Simulation summary

r2SCAN with HSE06 band edges predicts that crystalline Rh3Hf on amorphous HfO2 with 2 O/nm² between them (remark: a learned potential made the glass; doubtful) has a hole Schottky barrier of 3.465 eV. DFT-r2SCAN gives the Y3Si5/Si (001) contact, with Er segregated at the interface a specific interfacial energy of 0.59 J/m². r2SCAN+rVV10 gives a Cu2HgSiS4 (010)/Sr3As4 (010) junction a work of separation W_sep of 0.63 J/m², a d_min (film–substrate) of 2.40 Å and an interface dipole Δ of 1.53 eV. r2SCAN+rVV10 with HSE06 band edges gives the InGaO3 (11-20)/Ba3In2O6 (001) heterojunction a VBO (InGaO3 relative to Ba3In2O6) of 0.16 eV and a CBO (InGaO3 relative to Ba3In2O6) of 1.34 eV. r2SCAN+rVV10 predicts that Im-3m Ta(110) on P42/n Hf3Ge(110) has a work of separation W_sep of 4.35 J/m², a d_min (film–substrate) of 2.76 Å and a contact potential difference Φ(Ta) − Φ(Hf3Ge) of 1.05 eV. HSE06 + SOC gives an InAs0.625P0.1875Sb0.1875/HgMgSe (31.25% Hg) heterostructure grown on GaSb(110) a VBO (InAs0.625P0.1875Sb0.1875 relative to Hg0.3125Mg0.6875Se) of 1.148 eV, a calculated bandgap of InAs0.625P0.1875Sb0.1875 of 0.267 eV and a calculated bandgap of Hg0.3125Mg0.6875Se of 1.771 eV. r2SCAN with HSE06 band edges gives the PtSn2/GaN (10-10) contact (remark: this method failed its lab check) an electron Schottky barrier of 1.11 eV and a hole Schottky barrier of 2.04 eV. r2SCAN+rVV10 predicts that a TaN (10-10) [P-6m2]/monoclinic Ga2O3 (100) junction has a d_min (film–substrate) of 1.95 Å and an interface dipole Δ of 0.68 eV. r2SCAN+rVV10 predicts that a Re (0001)/YOF (0001) stack (remark: this method failed a lab check: a work of adhesion's change between two substrates) has a work of separation W_sep of 0.59 J/m², an interfacial work of adhesion (bounded above by 2γ of the metal) of 0.59 J/m² and a contact angle of 145 degrees. r2SCAN+rVV10 gives a ScSi (010)/ThCu2P2 (10-11) junction (remark: this method failed a lab check: work of separation) a work of separation W_sep of 1.89 J/m². r2SCAN+rVV10 with HSE06 band edges gives the Cr (110)–PtSe2 monolayer interface (remark: the sheet didn't stay whole; this method failed a lab check: a barrier's change between two contacts, against spectra) an electron Schottky barrier of 1.268 eV and a hole Schottky barrier of 0.473 eV. r2SCAN+rVV10 with HSE06 band edges predicts that Pnma LaYO3(100) on Pna21 BiInO3(010) has a VBO (LaYO3 relative to BiInO3) of -0.53 eV. r2SCAN+rVV10 with HSE06 band edges gives the ScAlN2 (110) [wurtzite (10-10)]/PbClF (001) heterojunction a VBO (ScAlN2 relative to PbClF) of 0.95 eV. r2SCAN+rVV10 predicts that R32 Ni3S2(10-11) on I4mm Pb2ZrTiO6(110) [perovskite (100)] (remark: this method failed a lab check: work of separation) has a work of separation W_sep of 1.12 J/m². r2SCAN with HSE06 band edges gives Al2O3 covered by crystalline AlOs, with 7 interfacial O atoms per nm² (remark: a learned potential made the glass; doubtful) a hole Schottky barrier of 3.965 eV. DFT-r2SCAN predicts that crystalline Ti3Tl on amorphous Al2O3 with 2 O/nm² between them (remark: a learned potential made the glass; this method failed its lab check) has a metal gate effective work function of 3.596 eV.